{"compound": "aqueous etch step in which HF2⁻ breaks the Si-N bond of SiF2-NH in silicon nitride modeled as the ring cluster SiF2NH(SiH2NH)", "system": "explicit solvation by 3 further H2O, 1 mol dm⁻³ etchant, associative mechanism as an alternative to the lowest route found", "method": "r2SCAN-D4/SMD//B3LYP-D4", "remark": "this method missed its lab check; ωB97M-V's Si-N barriers are far below those from measured etch rates", "ΔG‡ at 25 °C (maximum rise in G from the reactants or any prior minimum) [kJ/mol]": 22.9}
{"compound": "H3O⁺ attack on Si(SiH3)2F-SiH3 (a molecular model of silicon) in water with hydrolysis of the Si–Si bond", "system": "associative pathway, second alternative to the lowest one located, 3 additional explicit waters, etchant concentration 1 mol/L", "method": "ωB97M-V/C-PCM//B3LYP-D4", "remark": "this method missed its lab check; probably too high, as the hydronium must stay beside the bond", "ΔG‡ at 25 °C (maximum rise in G from the reactants or any prior minimum) [kJ/mol]": 201.0}
{"compound": "the aqueous cleavage of the Si-N bond of SiF3-N(CH3)SiH3 (a cluster model of SiCN) by H3PO4", "system": "3 further explicit waters, etchant at 1 mol/L, an alternative to the lowest path found, associative path", "method": "r2SCAN-D4/SMD//B3LYP-D4", "remark": "this method missed its lab check; rough, as a constrained structure stands in for a saddle; ωB97M-V's Si-N barriers are far below those from measured etch rates", "ΔG‡ at 25 °C (maximum rise in G from the reactants or any prior minimum) [kJ/mol]": 43.2}
{"compound": "scission of the boron–oxygen bond of BF2-OSi(OH)3, a cluster model of borosilicate glass, by OH⁻ accompanied by N(CH3)4⁺ in water", "system": "associative alternative to the most favorable pathway found, 1 M etchant as a preformed complex, 3 added explicit waters", "method": "r2SCAN-D4/SMD//B3LYP-D4", "remark": "this method missed its lab check; rough, as a constrained structure stands in for a saddle", "ΔG‡ at 25 °C (maximum rise in G from the reactants or any prior minimum) [kJ/mol]": 97.0}
{"compound": "Hf-O bond scission in HfF3-OSi(OH)3 (Hf silicate cluster model) by aqueous HF in the presence of H3O⁺", "system": "with 3 extra waters treated explicitly, 1 mol L⁻¹ preassembled etchant, metal first coordinates the incoming group", "method": "ωB97M-V/C-PCM//B3LYP-D4", "remark": "this method missed its lab check; B3LYP-D4 and ωB97M-V disagree, so the saddle may be misplaced; the metal has fewer neighbors than in many solids, so may react far more easily than its film; the metal may hold too few waters; ωB97M-V's barriers on metals are below measured ones; forms with a further bridge, which can be much lower, were left out", "ΔG‡ at 25 °C (maximum rise in G from the reactants or any prior minimum) [kJ/mol]": 23.0, "per-bond log10 TST rate (rate in s⁻¹) for 1 M preassociated etchant at T = 25 °C": 8.8}
{"compound": "the aqueous cleavage of the Si-H bond of SiH-H on an edge of a ten-atom cage cut from silicon and capped with H, as on a (100) face (a cluster model of silicon) by water (helped by NH3)", "system": "3 further explicit waters, etchant at 1 mol/L, associative path", "method": "LC-ωPBE-D3(BJ)/SMD//B3LYP-D4", "remark": "this method missed its lab check", "ΔG‡ at 25 °C (maximum rise in G from the reactants or any prior minimum) [kJ/mol]": 91.1, "log10 of the Eyring rate constant per bond (s⁻¹) at 25 °C and 1 M etchant": -3.2}
{"compound": "wet-etch step in which HF in water breaks the Ge-O bond of the SiGe cluster model GeH(SiH3)2-OH", "system": "1 M etchant, 3 more waters treated explicitly, associative channel", "method": "ωB97M-V/C-PCM//B3LYP-D4", "remark": "this method missed its lab check", "ΔG‡ at 25 °C (maximum rise in G from the reactants or any prior minimum) [kJ/mol]": 68.1, "log10 of the Eyring rate constant per bond (s⁻¹) at 25 °C and 1 M etchant": 0.9}
{"compound": "aqueous cleavage of the Si-O bond of Si(OSiH3)2(SiH3)-OSiH3 (a cluster model of silicon's native oxide) by H3PO4", "system": "1 M etchant, 3 more waters treated explicitly, associative channel", "method": "PBE0-D3(BJ)/SMD//B3LYP-D4", "remark": "this method missed its lab check", "ΔG‡ at 25 °C (maximum rise in G from the reactants or any prior minimum) [kJ/mol]": 75.3, "log10 of the Eyring rate constant per bond (s⁻¹) at 25 °C and 1 M etchant": -0.4}
{"compound": "wet-etch step in which HF in water breaks the Si-O bond of the SiO2 cluster model Si(OH)2F-OSi(OH)3", "system": "1 M etchant, 2 more waters treated explicitly, associative channel", "method": "r2SCAN-D4/SMD//B3LYP-D4", "remark": "this method missed its lab check", "ΔG‡ at 25 °C (maximum rise in G from the reactants or any prior minimum) [kJ/mol]": 32.9, "log10 of the Eyring rate constant per bond (s⁻¹) at 25 °C and 1 M etchant": 7.0}
{"compound": "scission of the germanium–oxygen bond in Ge(OH)2F-OSiH3 (a molecular model for the oxide of SiGe) by H3PO4 in water", "system": "1 M etchant, 3 more waters treated explicitly, associative channel", "method": "ωB97M-V/C-PCM//B3LYP-D4", "remark": "this method missed its lab check", "ΔG‡ at 25 °C (maximum rise in G from the reactants or any prior minimum) [kJ/mol]": 72.6, "log10 of the Eyring rate constant per bond (s⁻¹) at 25 °C and 1 M etchant": 0.1}
{"compound": "breaking of the germanium–germanium bond in Ge(GeH3)3-GeH3 (a molecular model of germanium) by the OH⁻ anion with the N(CH3)4⁺ cation in water", "system": "direct reaction with 1 M pre-associated etchant without forming an adduct, 3 extra explicit solvent waters", "method": "ωB97M-V/C-PCM//B3LYP-D4", "remark": "this method missed its lab check; ωB97M-V's barriers for Ge and SiGe are far above those from measured etch rates", "ΔG‡ at 25 °C (maximum rise in G from the reactants or any prior minimum) [kJ/mol]": 106.9, "per-bond log10 TST rate (rate in s⁻¹) for 1 M preassociated etchant at T = 25 °C": -5.9}
{"compound": "aqueous oxidation of the Si-B bond of SiH2(OH)-BH3⁻ (a cluster model of boron-doped silicon) by peracetic acid with HF", "system": "concerted oxidation pathway, 3 extra explicit waters, 1 mol L⁻¹ pre-associated etchant", "method": "LC-ωPBE-D3(BJ)/SMD//B3LYP-D4", "remark": "this method missed its lab check; another of the molecules may react from a side branch more easily", "ΔG‡ at 25 °C (maximum rise in G from the reactants or any prior minimum) [kJ/mol]": 120.2, "per-bond log10 TST rate (rate in s⁻¹) for 1 M preassociated etchant at T = 25 °C": -8.3}
{"compound": "Si–Si bond cleavage by HF in water at the (100)-like SiH2-Si edge site of the H-terminated Si10 cage cluster", "system": "1 M etchant, 3 more waters treated explicitly, associative channel", "method": "ωB97M-V/SMD//B3LYP-D4", "remark": "this method missed its lab check; rough, as its top isn't a saddle", "ΔG‡ at 25 °C (maximum rise in G from the reactants or any prior minimum) [kJ/mol]": 94.0, "log10 of the Eyring rate constant per bond (s⁻¹) at 25 °C and 1 M etchant": -3.7, "per-bond log_10(k_TST/L mol⁻¹ s⁻¹) at 25 °C in the dilute limit": -3.7}
{"compound": "aqueous reaction of HF2⁻ and NH4⁺ with Si(NH2)(OH)2-NH2 (a model cluster for Si3N4) that breaks the Si–N bond", "system": "microsolvated by 3 additional H2O, c(preassociated etchant) = 1 mol/L, associative path", "method": "ωB97M-V/SMD//B3LYP-D4", "remark": "this method missed its lab check; ωB97M-V's Si-N barriers are far below those from measured etch rates", "ΔG‡ at 25 °C (maximum rise in G from the reactants or any prior minimum) [kJ/mol]": 24.6, "per-bond log10 TST rate (rate in s⁻¹) for 1 M preassociated etchant at T = 25 °C": 8.5}
{"compound": "Si-Si cleavage by OH⁻(aq) in silicon modeled as the SiF3-SiF3 cluster", "system": "explicit solvation by 3 further H2O, 1 mol dm⁻³ etchant, associative mechanism as an alternative to the lowest route found", "method": "r2SCAN-D4/SMD//B3LYP-D4", "remark": "this method missed its lab check", "ΔG‡ at 25 °C (maximum rise in G from the reactants or any prior minimum) [kJ/mol]": 49.1}
{"compound": "HfF3-NH2 + H2O reaction (aq, Hf–N cleavage, cluster model of oxidized Hf nitride surface)", "system": "neat H₂O, hydrolytic route, 3 added explicit H₂O", "method": "r2SCAN-D4/SMD//B3LYP-D4", "remark": "this method missed its lab check; the metal has fewer neighbors than in many solids, so may react far more easily than its film; the metal may hold too few waters; ωB97M-V's barriers on metals are below measured ones", "ΔG‡ at 25 °C (maximum rise in G from the reactants or any prior minimum) [kJ/mol]": 44.0, "log10(k_Eyring/s⁻¹) per bond at 25 °C in pure water": 5.1}
{"compound": "the aqueous cleavage of the Si-O bond of Si(OH)3-OH by F⁻", "system": "6 further explicit waters, etchant at 1 mol/L, an alternative to the lowest path found, associative path", "method": "LC-ωPBE-D3(BJ)/SMD//B3LYP-D4", "remark": "this method missed its lab check", "ΔG‡ at 25 °C (maximum rise in G from the reactants or any prior minimum) [kJ/mol]": 75.8}
{"compound": "wet-chemical oxidation of the Ge-Ge bond in a Ge(OH)2F-GeH3 cluster representing germanium by aqueous PAA (peracetic acid)", "system": "3 further explicit waters, etchant at 1 mol/L, a second alternative to the lowest path found, multistep oxidation", "method": "ωB97M-V/C-PCM//B3LYP-D4", "remark": "this method missed its lab check; probably too high, as this functional overestimates saddles with a long O-O bond; ωB97M-V's barriers for Ge and SiGe are far above those from measured etch rates", "ΔG‡ at 25 °C (maximum rise in G from the reactants or any prior minimum) [kJ/mol]": 110.8}
{"compound": "aqueous cleavage of the Si-H bond of Si-H at a corner of a ten-atom cage cut from silicon and capped with H, as on a (111) face (a cluster model of silicon) by HF2⁻ with NH4⁺", "system": "direct reaction with 1 M pre-associated etchant without forming an adduct, 3 extra explicit solvent waters", "method": "r2SCAN-D4/SMD//B3LYP-D4", "remark": "this method missed its lab check", "ΔG‡ at 25 °C (maximum rise in G from the reactants or any prior minimum) [kJ/mol]": 108.0, "per-bond log10 TST rate (rate in s⁻¹) for 1 M preassociated etchant at T = 25 °C": -6.1}
{"compound": "aqueous oxidation of the Si-Si bond of SiF3-SiH2CH3 (a cluster model of carbon-doped silicon) by peracetic acid", "system": "1 M etchant, +3 explicit H2O, multi-step oxidation", "method": "r2SCAN-D4/SMD//B3LYP-D4", "remark": "this method missed its lab check", "ΔG‡ at 25 °C (maximum rise in G from the reactants or any prior minimum) [kJ/mol]": 29.7, "log10 of the Eyring rate constant per bond (s⁻¹) at 25 °C and 1 M etchant": 7.6}
{"compound": "rupture of the silicon–oxygen bond of the low-k organosilicate model compound Si(CH3)F2-OSiH3 by the HF2⁻ anion in an aqueous medium", "system": "1 M etchant, 3 more waters treated explicitly, associative channel", "method": "ωB97M-V/C-PCM//B3LYP-D4", "remark": "this method missed its lab check; the vibrations don't confirm a saddle", "ΔG‡ at 25 °C (maximum rise in G from the reactants or any prior minimum) [kJ/mol]": 57.4, "log10 of the Eyring rate constant per bond (s⁻¹) at 25 °C and 1 M etchant": 2.7}
{"compound": "the aqueous cleavage of the Si-Si bond of Si(OH)3-Si(SiH3)(GeH3)2 (a cluster model of SiGe) by water", "system": "3 further explicit waters, in pure water, associative path", "method": "r2SCAN-D4/SMD//B3LYP-D4", "remark": "this method missed its lab check", "ΔG‡ at 25 °C (maximum rise in G from the reactants or any prior minimum) [kJ/mol]": 71.1, "log10(k_Eyring/s⁻¹) per bond at 25 °C in pure water": 0.3}
{"compound": "the aqueous cleavage of the Si-O bond of Si(OSiH3)(OH)F-OSiH3 (a cluster model of SiO2) by H2F3⁻", "system": "3 further explicit waters, etchant at 1 mol/L, associative path", "method": "ωB97M-V/SMD//B3LYP-D4", "remark": "this method missed its lab check", "ΔG‡ at 25 °C (maximum rise in G from the reactants or any prior minimum) [kJ/mol]": 34.9, "log10 of the Eyring rate constant per bond (s⁻¹) at 25 °C and 1 M etchant": 6.7, "per-bond log_10(k_TST/L mol⁻¹ s⁻¹) at 25 °C in the dilute limit": 6.7}
{"compound": "oxidation of Si(SiH3)2(OH)-H at its Si-H bond by CH3C(O)OOH with added HF in aqueous solution (cluster model of Si)", "system": "nonconcerted oxidation, 3 additional explicit H₂O, 1 M preformed etchant complex", "method": "PBE0-D3(BJ)/SMD//B3LYP-D4", "remark": "this method missed its lab check", "ΔG‡ at 25 °C (maximum rise in G from the reactants or any prior minimum) [kJ/mol]": 88.5, "per-bond log10 TST rate (rate in s⁻¹) for 1 M preassociated etchant at T = 25 °C": -2.7}
{"compound": "aqueous cleavage of the Ge-Ge bond of GeH3-GeH3 (a cluster model of germanium) by water (helped by NH3)", "system": "with 3 extra water molecules treated explicitly, 1 mol L⁻¹ etchant, direct pathway involving no adduct", "method": "LC-ωPBE-D3(BJ)/SMD//B3LYP-D4", "remark": "this method missed its lab check; ωB97M-V's barriers for Ge and SiGe are far above those from measured etch rates", "ΔG‡ at 25 °C (maximum rise in G from the reactants or any prior minimum) [kJ/mol]": 140.5, "log10 of the Eyring rate constant per bond (s⁻¹) at 25 °C and 1 M etchant": -11.8}
{"compound": "the aqueous cleavage of the Si-C bond of Si(OH)3-CH2Si(OH)3 (a cluster model of SiC or SiCO) by water", "system": "3 further explicit waters, in pure water, associative path", "method": "LC-ωPBE-D3(BJ)/SMD//B3LYP-D4", "remark": "this method missed its lab check", "ΔG‡ at 25 °C (maximum rise in G from the reactants or any prior minimum) [kJ/mol]": 181.0, "log10(k_Eyring/s⁻¹) per bond at 25 °C in pure water": -18.9}
{"compound": "the aqueous oxidation of the Si-Si bond of SiH(SiH3)2-SiH3 (a cluster model of silicon) by H2O2", "system": "1 further explicit water, etchant at 1 mol/L, multistep oxidation", "method": "r2SCAN-D4/SMD//B3LYP-D4", "remark": "this method missed its lab check", "ΔG‡ at 25 °C (maximum rise in G from the reactants or any prior minimum) [kJ/mol]": 136.5, "log10 of the Eyring rate constant per bond (s⁻¹) at 25 °C and 1 M etchant": -11.1}
{"compound": "the aqueous cleavage of the Ge-Si bond of Ge(SiH3)3-SiH3 (a cluster model of SiGe) by acid hydrolysis with H3O⁺", "system": "3 further explicit waters, etchant at 1 mol/L, an alternative to the lowest path found, direct path with no adduct", "method": "ωB97M-V/SMD//B3LYP-D4", "remark": "this method missed its lab check; ωB97M-V's barriers for Ge and SiGe are far above those from measured etch rates", "ΔG‡ at 25 °C (maximum rise in G from the reactants or any prior minimum) [kJ/mol]": 212.0}
{"compound": "H2O attack on the Si–Si bond of the silicon model cluster SiH3–SiH3 in aqueous solution", "system": "microsolvated by 4 additional waters, in pure water, direct adduct-free channel, not the lowest channel located", "method": "r2SCAN-D4/SMD//B3LYP-D4", "remark": "this method missed its lab check", "ΔG‡ at 25 °C (maximum rise in G from the reactants or any prior minimum) [kJ/mol]": 125.0}
{"compound": "aqueous Si–N cleavage of the SiH(OH)2-NHSiH3 cluster model of SiN_x with water as the reactant and NH3 as the promoter", "system": "1 M etchant, 3 more waters treated explicitly, associative channel", "method": "r2SCAN-D4/SMD//B3LYP-D4", "remark": "this method missed its lab check; ωB97M-V's Si-N barriers are far below those from measured etch rates", "ΔG‡ at 25 °C (maximum rise in G from the reactants or any prior minimum) [kJ/mol]": 42.9, "log10 of the Eyring rate constant per bond (s⁻¹) at 25 °C and 1 M etchant": 5.3}
{"compound": "the aqueous cleavage of the Ge-O bond of Ge(OH)3-OGe(OH)3 (a cluster model of GeO2) by water", "system": "no further explicit waters, etchant at 1 mol/L, direct path with no adduct", "method": "LC-ωPBE-D3(BJ)/SMD//B3LYP-D4", "remark": "this method missed its lab check", "ΔG‡ at 25 °C (maximum rise in G from the reactants or any prior minimum) [kJ/mol]": 108.0, "log10(k_Eyring/s⁻¹) per bond at 25 °C in pure water": -6.1}
{"compound": "the aqueous oxidation of the Si-H bond of Si(SiH3)3-H (a cluster model of silicon) by H2O2", "system": "4 further explicit waters, etchant at 1 mol/L, multistep oxidation", "method": "r2SCAN-D4/SMD//B3LYP-D4", "remark": "this method missed its lab check", "ΔG‡ at 25 °C (maximum rise in G from the reactants or any prior minimum) [kJ/mol]": 102.9, "log10 of the Eyring rate constant per bond (s⁻¹) at 25 °C and 1 M etchant": -5.2}